{"formula": "Chevrel-phase NdMo6Se8", "xc": "r2SCAN meta-GGA", "worst-axis ρ_0λ [×10⁻¹⁶ Ω m²]": 96.4}
{"formula": "triclinic NaCm(SeO4)2", "sg": "P-1, No. 2", "xc": "r2SCAN meta-GGA", "m_h* (17° from c) [m_e]": 7.0, "hole effective mass at 20° from the normal to the ac plane [m_e]": 20, "effective mass of holes at 10° to the a-axis [m_e]": 43}